DFT results

O_i near the a-Al₂O₃/a-SiO₂ interface, depth of 2.0 Å in amorphous Al₂O₃ from interface 1, 3 Al neighbor(s) in charge state +2, 4 Al neighbor(s) in charge state -2 by DFT-HSE06 (remark: one site in one model; one charge is only metastable; the glass itself may hold the carrier; includes a wider rearrangement of the stack; the defect moves or rebonds away from this site; not converged with the cell's size; this method missed its lab check; includes rebonding) => vertical level above valence band of amorphous Al2O3 (charge +2 to +1) 4.42 eV, relaxation energy after the vertical transition (charge +2 to +1) 4.81 eV, mass-weighted displacement ΔQ between the charge states (+2/+1) 6.4 amu^½ Å